{"compound": "Ag₃In₄SnSr₂", "space_group": "P4̄m2", "system": "neutral point defect V_Ag (5-fold site), 30 atoms per supercell", "method": "DFT-HSE06", "density of states within about 0.4 eV of the Fermi level [states/eV per atom]": 0.374}
{"compound": "D019 MoCo3", "space_group": "P63/mmc", "system": "Hf substituting for Mo, 1 in 6", "method": "vdW-DF-C09", "density of states within about 0.4 eV of the Fermi level [states/eV per atom]": 1.001, "spin polarisation near the Fermi level [%]": -0.59, "net spin moment of the cell [μB]": 0.633, "largest spin moment on one atom [μB]": 0.051}